Computed values

crystal  system  theory  d_min(Si–Ni), adsorbate Si to surface Ni [angstrom]  d_min(Cl–Ni), adsorbate Cl to surface Ni [angstrom]  length of the longest Cl-Si bond within the adsorbed species [angstrom]
SiCl3 on nickel-terminated δ-Ni2Si(100) (axes b < a < c) with a pre-existing SiCl coverage of 3.8 per nm²  1.05 nm² cell  rev-vdW-DF2  2.22  2.27  2.21